Simulation summary

Compound	Case	Method	Remark	Result
tetragonal Ba4Sb2O (001) on a tetragonal calcium peroxide (001) substrate	-	r2SCAN+rVV10	-	ideal work of separation 1.30 J m-2; minimum atom–atom distance between film and substrate 2.07 angstrom; interface dipole potential step ΔV 0.38 eV
amorphous Ba0.8Zr0.2O1.2 on InGaAs2	-	dielectric-dependent PBE0	a learned potential made the glass; this method failed its lab check	calculated energy gap of the insulator 4.205 eV
indium substituted for germanium or silicon at the interface of Si0.5Ge0.5 grown on Si(111)	0.65×10¹⁴ per cm²	r²SCAN	the alloy is an ordered stand-in	segregation energy from bulk Si -0.18 eV; segregation energy E_seg from the Si0.5Ge0.5 interior 0.06 eV
monolayer GaSe on NiTe2	-	r2SCAN+rVV10 with HSE06 band edges	this method failed a lab check: a barrier's change between two contacts, against spectra	Schottky barrier Φ_n 1.168 eV; Schottky barrier Φ_p 1.82 eV
tetragonal Nb5Te4 (100) on a monoclinic arsenic triselenide (010) substrate	-	r2SCAN+rVV10	-	minimum atom–atom distance between film and substrate 2.84 angstrom; interface dipole potential step ΔV -0.31 eV
cubic nickel disilicide (110)/monoclinic zinc diarsenide (100) contact	-	r2SCAN+rVV10 with HSE06 band edges	this method failed a lab check: a barrier's change between two metals on one substrate	Schottky barrier Φ_n 0.54 eV; Schottky barrier Φ_p 0.34 eV
amorphous Al0.9Y0.1O1.5 on monolayer MoS2	-	r2SCAN with hybrid band edges	a learned potential made the glass; this method failed its lab check	conduction band offset (barrier for electrons) 2.237 eV; valence band offset (barrier for holes) 2.722 eV
Pnnm NiSb2(010) on Pnma CaSc2O4(001)	-	r2SCAN+rVV10	this method failed a lab check: work of separation	ideal work of separation 0.78 J m-2